Calculated properties

When Sc3Zr3CoIn2 in P-62m is calculated with PBEsol, the theoretical density is 6.14 g/cm^3, the energy relative to competing phases is 18 meV per atom and the DOS at EF is 1.14 per eV per atom.

We ran r²SCAN+rVV10 on GaSi4As in P63mc, hexagonal and found that its theoretical density is 3.41 g/cm^3, its energy relative to competing phases is 39 meV per atom and its E_coh per atom is 4.33 eV atom⁻¹.